Computed values

| crystal | symmetry | theory | remark | result |
|---|---|---|---|---|
| rhombohedral ordered BeSe0.5S0.5 | #160 | DFT (r2SCAN) | - | volume 15.8 Å^3/atom |
| monoclinic CsBiO2 | #15 | hybrid DFT (HSE06) | - | theoretical Eg^dir 3.35 eV |
| monoclinic LiVOF3 | #4 | derived from the RPA on the spins' coupling (on r²SCAN+U's orbitals) | too small to rank the orders | RPA stabilisation of the most favourable antiparallel state with respect to the ferromagnet 0.1 meV per magnetic atom |
| tetragonal ordered MgTe0.5Se0.5 | #115 | DFT (r2SCAN) | - | net spin moment 0.00 μB/atom |